Calculated properties

HSE06 on r2SCAN+rVV10 geometries gives Hf₀.₇₅Zr₀.₂₅O₂:Si (Pca2₁, Si on 6.25% of cation sites) (stress-free, one quasi-random Hf23Zr7Si2O64 cell, lowest unconstrained path found for polarization reversal in 32 formula units) a computed bandgap (at the transition state) of 5.97 eV.
HSE06 on r2SCAN+rVV10 geometries gives rock salt GaN with Mg on 25% of the cation sites and Mo on 8.33% of the cation sites (stress-free, one quasi-random Ga32Mg12Mo4N48 cell) (remark: this method missed its lab check) a computed bandgap (counting any defect levels) of 1.98 eV.
HSE06 on r2SCAN+rVV10 geometries gives a SnSiSeTe monolayer of the SnS structure type whose top side carries Si and Se and whose bottom side carries Sn and Te (relaxed from a polar start) (remark: not checked against measurements; another form is lower than the polar one) a computed bandgap of 1.24 eV.
HSE06 on r2SCAN+rVV10 geometries predicts that antipolar Pbca-ZrO₂ with 6.25% of the host cations replaced by lanthanum and 1.56% of the oxygen sites left vacant to compensate (clamped to the polar phase's (111) plane at +3% biaxial strain, in its own lowest orientation, one quasi-random Zr30La2O63 cell) (remark: not checked against measurements) has a computed bandgap (counting any defect levels) of 5.22 eV.
r2SCAN+rVV10 predicts that a bilayer of GaSe-type GaInSe2 (Se-Ga-In-Se from the bottom) on ZrSe2 in AbC AbbA stacking (sites lettered from the bottom, anions in capitals, strained to a common lattice) (remark: not checked against measurements) has a computed bandgap of 0.82 eV.
HSE06 on r2SCAN+rVV10 geometries gives the NbOI₂-type phase of monolayer NbOI₂ (at -2% strain along the halogen-bridged axis with the other axis held, relaxed from a polar start) (remark: not checked against measurements) a computed bandgap of 1.77 eV.
HSE06 on r2SCAN+rVV10 geometries predicts that the H-MoSTe/MoSe₂ heterobilayer with AbA CaC stacking (top layer Te-Mo-S from the bottom up) (sites lettered from the bottom, anions in capitals, strained to a common lattice) (remark: not checked against measurements) has a computed bandgap of 0.98 eV.
r2SCAN+rVV10 gives perovskite SrZrO₃ with 1 Zr replaced by Ta and 1 O by N in a supercell of 8 formula units (lowest arrangement found, stress-free, space group P1) (remark: not checked against measurements) a computed bandgap of 3.31 eV.